DFT results

Task: estimate the GGA-PBEsol result for LiPSe2 (Cm).
Answer: formation energy -0.5 eV per atom

Task: estimate the GGA-PBEsol result for the titanium hafnium tantalum silicide TiHf2TaSi4 (Pmmm).
Answer: formation energy -0.5 eV per atom